Relaxed structures from a DFT study of the P vacancy at the P core of the 30° Shockley partial in InP (F-43m)

They can include metastable forms and reference structures, such as a clean host or a free molecule. Learned potentials proposed many of the starting structures, and made any amorphous part.

The defect in the dipole's cell (In288P287, charge -1), relaxed in r2SCAN:
575
Lattice="22.3452 -20.4671 0.9988 21.172 20.4671 -0.9253 0 0 16.707" pbc="T T T"
P 13.013 9.775 -0.415
In 27.555 7.237 -0.257
P 27.527 9.797 -0.253
In 15.439 10.62 -0.282
In 29.919 10.693 -0.336
P 15.474 13.183 -0.253
P 17.884 6.366 -0.237
P 25.15 6.378 -0.2
In 20.305 7.214 -0.199
P 20.291 9.773 -0.21
In 22.707 10.629 -0.203
P 22.725 13.188 -0.159
In 17.9 14.035 -0.173
In 25.137 14.05 -0.187
P 17.978 16.593 -0.077
P 25.193 16.606 -0.098
In 20.405 17.459 -0.055
In 15.641 0.414 0.009
P 13.218 -0.456 0.106
In 27.999 -2.986 0.226
In 13.448 -3.002 0.304
P 32.981 -3.748 0.363
In 11.101 -6.296 0.498
In 32.955 -6.329 0.476
P 11.025 -3.722 0.518
P 8.734 -7.228 0.638
In 6.429 -2.993 0.766
In 35.423 -2.932 0.847
P 6.709 -0.445 0.885
In 4.293 0.423 0.973
P 42.974 -0.449 1.094
In 40.581 0.42 1.166
P 4.459 2.975 1.237
P 35.625 -0.399 1.281
In 6.917 3.761 1.285
P 6.947 6.34 1.394
In 35.928 3.889 1.517
P 35.968 6.442 1.555
In 9.37 7.19 1.6
P 11.858 2.897 1.715
P 33.523 3.126 1.686
In 31.147 7.3 1.7
P 31.129 9.846 1.73
In 11.801 10.661 1.655
In 14.268 3.79 1.848
P 14.239 6.358 1.758
P 28.764 6.389 1.824
In 16.661 7.211 1.844
P 16.657 9.773 1.817
In 26.317 10.632 1.845
P 19.173 2.966 1.937
P 26.427 2.966 1.949
In 28.826 3.827 1.883
P 21.523 6.368 1.895
In 23.935 7.219 1.889
P 23.909 9.776 1.883
In 19.077 10.625 1.876
P 19.103 13.185 1.918
P 26.318 13.186 1.893
In 21.52 14.043 1.936
P 31.267 -0.458 1.973
In 21.587 3.811 1.956
P 21.587 16.601 2.03
In 24.003 17.473 2.004
P 16.905 -0.439 2.097
P 24.173 -0.449 2.092
In 19.309 0.412 2.08
In 26.573 0.41 2.061
In 21.952 -16.63 2.248
P 21.926 -3.844 2.248
In 12.013 0.362 2.232
P 19.541 -17.487 2.298
P 22.014 -14.07 2.333
In 24.432 -13.222 2.335
P 19.583 -7.243 2.349
In 21.995 -6.399 2.33
P 29.236 -3.846 2.347
In 17.071 -2.99 2.27
In 24.34 -3.001 2.257
In 33.512 0.658 2.33
In 17.202 -13.194 2.396
P 24.451 -10.661 2.366
P 17.202 -10.64 2.422
In 19.611 -9.798 2.372
In 26.875 -9.823 2.408
P 26.862 -7.261 2.376
In 14.74 -6.397 2.433
P 14.679 -3.848 2.374
In 31.656 -2.956 2.387
P 31.734 -10.698 2.548
In 12.36 -9.766 2.537
In 29.283 -6.405 2.451
P 12.325 -7.208 2.554
P 34.17 -7.228 2.592
In 9.947 -2.933 2.74
In 7.546 -6.412 2.755
In 36.604 -6.406 2.823
P 7.573 -3.875 2.839
P 36.666 -3.845 2.917
In 39.115 -3.013 3.016
In 7.851 0.408 3.049
P 3.041 -0.433 3.05
In 0.638 0.424 3.128
P 39.377 -0.463 3.235
In 36.986 0.373 3.35
P 8.093 2.957 3.415
P 10.081 -0.549 3.548
P 37.101 2.96 3.57
In 10.556 3.715 3.735
P 10.582 6.306 3.715
In 34.769 7.287 3.655
In 32.38 3.988 3.802
P 32.343 6.517 3.792
In 12.997 7.201 3.824
P 13.011 9.778 3.764
In 29.923 10.646 3.841
P 17.892 6.371 3.942
In 27.554 7.227 3.916
P 27.522 9.78 3.923
In 15.435 10.629 3.895
P 15.463 13.194 3.924
P 15.541 2.952 3.955
P 30.036 2.965 3.958
In 17.951 3.815 4.015
In 25.213 3.813 4.03
P 25.149 6.369 3.974
In 20.309 7.216 3.98
P 20.288 9.774 3.966
In 22.702 10.626 3.975
P 22.712 13.183 4.019
In 17.889 14.038 4.007
In 25.121 14.043 3.989
In 30.123 0.384 4.1
P 22.81 2.961 4.051
P 17.954 16.597 4.112
P 25.167 16.6 4.082
In 20.377 17.464 4.124
P 27.732 -0.458 4.187
P 20.559 -0.442 4.168
In 15.762 0.403 4.223
In 22.958 0.407 4.166
P 23.151 -17.484 4.331
In 25.577 -16.631 4.328
In 20.708 -2.994 4.326
P 13.398 -0.459 4.299
In 18.323 -16.633 4.394
P 25.642 -14.07 4.421
In 20.801 -13.216 4.426
P 23.21 -7.251 4.427
In 18.369 -6.397 4.436
P 25.565 -3.855 4.366
P 18.307 -3.844 4.352
In 27.985 -3.001 4.409
P 18.391 -14.069 4.472
In 28.075 -13.242 4.477
P 20.815 -10.655 4.458
P 28.101 -10.671 4.503
In 15.995 -9.8 4.52
In 23.231 -9.81 4.45
P 15.967 -7.25 4.504
In 25.631 -6.412 4.453
P 32.995 -3.735 4.537
In 13.498 -3.001 4.486
P 13.586 -10.633 4.599
In 30.525 -9.808 4.617
P 30.538 -7.232 4.559
In 11.16 -6.449 4.712
In 32.959 -6.32 4.651
P 8.748 -7.279 4.814
P 11.138 -3.92 4.765
In 6.4 -2.992 4.936
In 35.463 -2.973 5.017
P 6.542 -0.434 5.091
In 33.597 0.652 5.129
In 4.175 0.436 5.192
P 42.913 -0.442 5.27
In 40.517 0.421 5.361
P 4.418 2.989 5.429
P 35.844 -0.472 5.484
In 6.861 3.828 5.483
P 6.927 6.387 5.592
In 35.953 3.901 5.674
P 35.971 6.453 5.736
In 9.365 7.198 5.773
In 11.799 10.667 5.83
P 11.829 2.857 5.877
P 33.566 3.105 5.86
P 14.228 6.335 5.929
In 31.138 7.286 5.904
P 31.131 9.825 5.919
In 14.257 3.759 6.006
In 28.813 3.822 6.027
P 28.755 6.38 5.999
In 16.65 7.201 6.016
P 16.649 9.765 5.991
In 26.313 10.615 6.019
P 19.197 2.969 6.113
P 26.415 2.961 6.124
In 21.604 3.816 6.135
P 21.53 6.37 6.072
In 23.94 7.215 6.064
P 23.904 9.769 6.059
In 19.07 10.615 6.052
P 19.093 13.175 6.092
P 26.304 13.167 6.064
In 21.506 14.035 6.111
P 31.47 -0.385 6.176
P 21.561 16.592 6.202
In 23.968 17.466 6.175
P 17.027 -0.45 6.286
P 24.14 -0.454 6.283
In 12.02 0.314 6.338
In 19.399 0.419 6.266
In 26.532 0.406 6.26
In 21.932 -16.624 6.423
P 21.921 -3.845 6.431
In 17.119 -3.001 6.449
In 24.334 -3.005 6.439
P 19.52 -17.485 6.473
P 22.007 -14.064 6.509
In 24.426 -13.212 6.51
P 24.451 -10.652 6.541
P 19.578 -7.242 6.532
In 21.991 -6.401 6.511
P 14.74 -3.882 6.536
P 29.261 -3.822 6.522
In 17.207 -13.193 6.574
P 17.2 -10.639 6.607
In 19.61 -9.798 6.552
In 26.877 -9.814 6.584
P 26.871 -7.25 6.552
In 14.771 -6.428 6.61
In 29.294 -6.387 6.627
In 31.685 -2.911 6.563
P 31.732 -10.691 6.727
In 12.389 -9.865 6.724
P 12.392 -7.334 6.744
P 34.167 -7.223 6.77
In 7.535 -6.455 6.91
In 9.948 -3.132 6.894
In 36.602 -6.407 7.013
P 7.536 -3.914 6.999
P 36.654 -3.848 7.125
In 39.094 -2.995 7.207
P 2.94 -0.439 7.243
In 7.652 0.418 7.224
In 0.567 0.433 7.305
P 39.326 -0.441 7.457
In 36.931 0.455 7.602
P 8.083 2.941 7.576
P 9.909 -0.657 7.686
P 37.1 3.014 7.761
In 10.561 3.709 7.902
P 10.577 6.299 7.885
In 34.765 7.269 7.855
P 13.008 9.777 7.937
In 32.365 3.898 7.955
P 32.353 6.451 7.968
In 12.995 7.199 7.991
In 29.913 10.637 8.016
P 15.551 2.958 8.117
P 29.998 2.994 8.128
P 17.894 6.375 8.114
In 27.551 7.213 8.098
P 20.286 9.773 8.144
P 27.517 9.767 8.099
In 15.435 10.621 8.072
P 15.469 13.184 8.102
In 30.174 0.446 8.208
P 22.814 2.96 8.237
In 17.961 3.82 8.18
In 25.219 3.812 8.213
P 25.145 6.367 8.156
In 20.311 7.217 8.155
In 22.7 10.621 8.151
P 22.703 13.177 8.193
In 17.893 14.034 8.183
In 25.111 14.03 8.159
P 25.137 16.583 8.245
P 27.778 -0.442 8.337
In 15.821 0.415 8.344
P 17.963 16.593 8.281
In 20.385 17.462 8.31
P 13.48 -0.493 8.352
P 20.559 -0.442 8.391
In 22.955 0.407 8.372
P 23.124 -17.478 8.509
In 25.545 -16.611 8.509
P 25.574 -3.849 8.543
In 20.712 -2.995 8.517
In 18.335 -16.621 8.582
P 25.629 -14.055 8.604
In 20.805 -13.212 8.608
P 20.819 -10.651 8.638
In 23.235 -9.807 8.631
P 23.215 -7.248 8.605
In 18.37 -6.4 8.628
In 25.636 -6.409 8.63
P 18.311 -3.846 8.556
In 13.548 -3.033 8.622
In 27.995 -2.987 8.58
P 18.394 -14.06 8.655
In 28.059 -13.221 8.673
P 28.095 -10.657 8.689
In 15.99 -9.807 8.71
P 15.967 -7.254 8.706
P 30.535 -7.233 8.738
P 32.982 -3.744 8.717
P 13.582 -10.646 8.829
In 30.524 -9.808 8.796
In 32.955 -6.326 8.831
In 11.184 -6.571 8.852
P 11.233 -4.061 8.851
P 8.744 -7.292 8.978
In 6.359 -3.017 9.092
In 35.425 -2.929 9.202
P 6.387 -0.456 9.242
In 4.061 0.46 9.364
P 42.947 -0.448 9.485
In 40.56 0.42 9.537
P 35.634 -0.396 9.636
P 4.406 2.997 9.597
In 6.863 3.815 9.651
P 6.926 6.374 9.77
P 9.973 -0.651 9.933
In 35.931 3.888 9.881
P 35.97 6.441 9.932
In 9.366 7.185 9.95
P 11.891 2.912 10.036
P 33.525 3.126 10.045
In 11.799 10.66 10.008
P 14.245 6.373 10.1
In 31.147 7.292 10.061
P 31.131 9.838 10.095
In 14.297 3.814 10.167
In 28.826 3.824 10.241
P 28.763 6.385 10.184
In 16.668 7.218 10.192
In 23.936 7.217 10.244
P 16.658 9.778 10.171
P 23.907 9.773 10.236
In 19.078 10.626 10.232
In 26.316 10.624 10.193
P 26.313 13.177 10.231
P 31.27 -0.456 10.328
P 19.178 2.967 10.294
P 26.427 2.965 10.308
In 21.591 3.812 10.312
P 21.524 6.368 10.251
P 19.1 13.185 10.274
In 21.517 14.039 10.293
In 12.254 0.39 10.375
In 26.574 0.41 10.423
P 21.578 16.597 10.388
In 23.992 17.466 10.36
P 16.936 -0.439 10.497
P 24.174 -0.449 10.466
In 19.334 0.416 10.465
In 21.935 -16.623 10.613
P 21.929 -3.844 10.617
In 17.101 -2.99 10.639
In 24.343 -3.001 10.619
P 19.528 -17.486 10.657
P 22.008 -14.065 10.692
In 24.425 -13.216 10.702
P 24.448 -10.657 10.725
In 19.612 -9.8 10.732
P 26.861 -7.26 10.735
P 19.585 -7.244 10.717
In 21.997 -6.4 10.691
P 14.713 -3.86 10.735
P 29.235 -3.845 10.702
In 31.655 -2.955 10.741
In 33.517 0.658 10.685
In 17.203 -13.195 10.758
P 17.202 -10.641 10.792
In 26.873 -9.822 10.775
In 14.75 -6.411 10.796
In 29.282 -6.403 10.806
In 9.98 -3.098 10.824
P 31.732 -10.701 10.904
In 12.373 -9.803 10.938
P 34.168 -7.229 10.947
P 12.35 -7.252 10.993
In 7.542 -6.435 11.069
P 7.573 -3.892 11.127
In 7.85 0.398 11.143
In 36.603 -6.407 11.179
P 36.664 -3.846 11.274
In 39.113 -3.015 11.38
P 2.997 -0.444 11.484
In 0.606 0.426 11.532
P 39.377 -0.466 11.611
In 36.986 0.369 11.716
P 8.142 2.903 11.713
P 37.102 2.954 11.932
In 34.769 7.298 12.034
In 10.591 3.701 12.069
P 10.587 6.29 12.062
P 13.01 9.773 12.117
In 32.383 3.992 12.16
P 32.346 6.522 12.155
In 13 7.196 12.172
In 29.928 10.68 12.193
P 15.518 2.961 12.299
P 30.039 2.969 12.316
P 17.887 6.367 12.294
P 25.153 6.377 12.331
In 20.307 7.215 12.335
In 27.557 7.243 12.273
P 20.293 9.774 12.321
P 27.529 9.801 12.277
In 15.435 10.626 12.25
In 22.708 10.629 12.33
P 15.464 13.191 12.28
In 25.14 14.048 12.337
P 22.809 2.964 12.411
In 17.943 3.809 12.366
In 25.213 3.819 12.387
P 22.728 13.188 12.37
In 17.891 14.035 12.366
P 25.207 16.606 12.415
P 27.738 -0.456 12.545
In 22.95 0.41 12.538
In 30.127 0.388 12.456
P 17.962 16.594 12.472
In 20.388 17.458 12.491
P 13.24 -0.455 12.596
P 20.547 -0.44 12.561
In 15.667 0.417 12.551
P 23.143 -17.481 12.693
In 25.57 -16.627 12.702
P 25.569 -3.854 12.725
P 18.301 -3.838 12.736
In 20.706 -2.993 12.695
In 18.322 -16.634 12.757
P 18.393 -14.071 12.832
P 25.638 -14.069 12.791
In 20.801 -13.217 12.789
P 20.818 -10.657 12.817
In 23.232 -9.81 12.811
P 23.214 -7.252 12.786
In 18.369 -6.393 12.804
In 25.633 -6.411 12.811
In 13.464 -3.001 12.786
In 27.987 -3 12.766
In 28.074 -13.251 12.869
P 28.101 -10.679 12.872
In 15.995 -9.787 12.889
P 15.962 -7.235 12.885
P 30.537 -7.236 12.913
P 32.993 -3.738 12.891
P 13.587 -10.619 13.01
In 30.524 -9.813 12.973
In 32.957 -6.323 13.006
In 11.106 -6.3 13.053
P 11.037 -3.706 13.061
P 8.738 -7.234 13.159
In 6.45 -3.005 13.257
P 6.794 -0.458 13.348
In 35.46 -2.977 13.374
In 4.349 0.412 13.515
In 33.596 0.652 13.484
P 42.918 -0.45 13.672
In 40.522 0.419 13.739
P 35.839 -0.478 13.843
P 4.476 2.967 13.768
In 6.943 3.725 13.845
P 6.955 6.31 13.95
In 35.954 3.898 14.033
P 35.978 6.448 14.098
In 9.372 7.183 14.124
P 11.794 2.804 14.242
P 33.567 3.104 14.216
In 11.799 10.659 14.184
P 14.214 6.316 14.282
In 31.142 7.319 14.259
P 16.649 9.756 14.344
P 31.128 9.865 14.276
In 14.236 3.735 14.365
In 28.816 3.837 14.381
P 21.53 6.373 14.427
P 28.762 6.399 14.354
In 16.642 7.188 14.37
In 23.943 7.229 14.418
P 23.924 9.789 14.414
In 19.072 10.613 14.406
In 26.333 10.658 14.374
P 19.107 13.175 14.446
P 26.347 13.221 14.417
P 31.472 -0.386 14.531
P 19.175 2.967 14.471
P 26.42 2.969 14.478
In 21.592 3.814 14.49
In 21.525 14.038 14.465
In 24.028 17.463 14.526
P 24.147 -0.452 14.641
In 19.304 0.414 14.624
In 26.537 0.413 14.615
P 21.606 16.597 14.554
P 16.89 -0.435 14.65
In 11.915 0.244 14.697
P 19.525 -17.488 14.833
In 21.938 -16.629 14.789
P 21.924 -3.846 14.791
In 17.061 -2.989 14.806
In 24.337 -3.002 14.796
P 22.009 -14.069 14.869
In 17.209 -13.19 14.93
In 24.426 -13.216 14.877
P 24.453 -10.656 14.9
In 19.614 -9.797 14.908
In 26.878 -9.814 14.945
P 26.873 -7.251 14.908
P 19.583 -7.242 14.89
In 21.994 -6.4 14.867
P 14.658 -3.822 14.901
P 29.263 -3.824 14.876
In 31.685 -2.912 14.918
P 17.205 -10.636 14.965
In 14.738 -6.375 14.966
In 29.296 -6.389 14.981
P 31.734 -10.705 15.078
In 12.357 -9.742 15.089
P 12.32 -7.178 15.115
P 34.166 -7.23 15.123
In 9.929 -2.569 15.175
In 7.578 -6.352 15.267
P 7.633 -3.787 15.347
In 36.601 -6.411 15.367
P 36.654 -3.852 15.479
In 8.105 0.201 15.509
In 39.095 -3 15.562
P 3.087 -0.445 15.578
In 0.678 0.421 15.655
P 39.317 -0.447 15.818
P 8.193 2.804 15.93
In 36.926 0.451 15.959
P 37.104 3.007 16.115
P 10.589 6.308 16.24
In 34.759 7.295 16.193
In 10.592 3.73 16.284
In 32.366 3.907 16.306
P 32.353 6.462 16.315
In 13.005 7.199 16.354
P 15.513 2.959 16.485
P 30 3 16.478
In 17.938 3.808 16.541
In 30.178 0.451 16.559
P 22.811 2.964 16.587
In 25.218 3.82 16.564
P 20.533 -0.442 16.718
P 27.784 -0.44 16.687
In 22.936 0.409 16.713
P 23.164 -17.486 16.857
In 18.338 -16.624 16.937
In 25.593 -16.641 16.857
P 18.286 -3.838 16.894
P 25.579 -3.848 16.896
In 20.692 -2.994 16.862
P 18.397 -14.063 17.007
P 25.647 -14.078 16.953
In 20.806 -13.213 16.963
In 28.08 -13.248 17.015
P 20.823 -10.654 16.991
P 28.101 -10.678 17.036
In 23.237 -9.806 16.985
P 15.952 -7.235 17.043
P 23.219 -7.248 16.958
In 18.359 -6.393 16.972
In 25.638 -6.406 16.983
P 13.573 -10.614 17.15
In 15.986 -9.788 17.054
In 30.524 -9.815 17.146
P 30.535 -7.239 17.089
